At the r2SCAN+D3(BJ)-ATM level, a neutral Ti-on-Mg antisite (4-fold site) in Mg4HfTiO8 (space group C2/m) (28-atom cell, from the pure elements) (remark: doubtful: it includes the strain energy of another functional's geometry) shows a formation energy of 0.8 eV.
According to rev-vdW-DF2, the Mo_i^× defect in TaMoSe3Te (space group #156) (24-atom cell, μ_i = μ_i(pure element)) has a formation energy of 1.2 eV.
According to optB88-vdW, the V_Si^× defect (next to 6 Co, 1 Ni and 6 Si) in Co3NiSi4 (space group #146) (32-atom cell, μ_i = μ_i(pure element)) (remark: doubtful: it includes the strain energy of another functional's geometry) has a formation energy of 0.9 eV.
According to AM05, the V_Si^× defect in disilicon dinitride oxide (space group #36) (30-atom cell, μ_i = μ_i(pure element)) (remark: doubtful: it includes the strain energy of another functional's geometry) has a formation energy of 13.4 eV.
At the DFT-PBEsol level, the V_P^× defect in TiPN3 (space group #38) (30-atom cell, μ_i = μ_i(pure element)) (remark: doubtful) shows a formation energy of 4.7 eV.
At the PET-MAD-S 1.6+D3(BJ) (machine-learned potential) level, the V_Pb^× defect in PZT 50/50 (space group #99) (30-atom cell, μ_i = μ_i(pure element)) shows a formation energy of 4.7 eV.
At the MACE-MPA-0 (machine-learned potential) level, a neutral V vacancy in MoVS4 (space group P-3m1) (48-atom cell, from the pure elements) (remark: doubtful: it includes the strain energy of another functional's geometry) shows a formation energy of 4.7 eV.
At the DFT-PBEsol level, a neutral As-on-Nb antisite in NbAsP (space group C2/m) (36-atom cell, from the pure elements) shows a formation energy of 3.9 eV.
At the DFT-PBE level, a neutral Sn-on-Ge antisite (site 4 of 4) in SnSi5Ge6 (space group Pmm2) (24-atom cell, from the pure elements) (remark: doubtful: it includes the strain energy of another functional's geometry) shows a formation energy of 0.6 eV.
At the PET-OMat-S (machine-learned potential) level, the V_In^× defect (next to 1 N) in In3AlNP3 (space group #38) (32-atom cell, μ_i = μ_i(pure element)) shows a formation energy of 4.1 eV.
At the DFT-PBE level, the In_Sc^× defect (site 1 of 2) in Sc2InGaO6 (space group #146) (40-atom cell, μ_i = μ_i(pure element)) (remark: doubtful: it includes the strain energy of another functional's geometry) shows a formation energy of 5.0 eV.
At the DFT-PBEsol level, the V_Ti^× defect in TiCo2NiSi5 (space group #44) (36-atom cell, μ_i = μ_i(pure element)) shows a formation energy of 2.9 eV.